DFT results

At the DFT (PBEsol) level, the band of the O-H stretch of hydrogen-bonded OH bonded to Hf and Si (one mode per cell) at the reacting site before the step O-HfBr3* + NH3 → O-HfBr2(NH2)* + HBr (earlier: HfBr4 binds at O-H and loses Br as HBr) on Q³ α-cristobalite SiO2(101) surface (4.9 SiOH nm⁻²) (supercell cross-section 1.6 nm²) (remark: not checked against measurements; rough, from few k-points) shows a per-cell infrared absorption intensity summed over x and y in the surface plane of 950 km/mol. According to DFT (r2SCAN), a Ga atom (bonded to 5 O; 3.82 Å from the defect) at an O vacancy holding one H (charge -1; as H on metal; the missing O was bonded to 1 In and 2 Ga; nearest metals Ga at 1.9 Å, In at 2.0 Å, Ga at 2.5 Å, Zn at 2.7 Å and In at 3.1 Å) in amorphous InGaZnO_x (In/Ga/Zn molar ratio 1/2/1) (remark: such values missed their lab check; a learned potential made the glass; metals trap two of the electrons, and in HSE06 such forms are almost never as stable as charge +1; includes a lasting rearrangement of the glass) has a ⁷¹Ga quadrupolar coupling constant C_Q of 19.4 MHz and a quadrupole asymmetry parameter η of 0.10.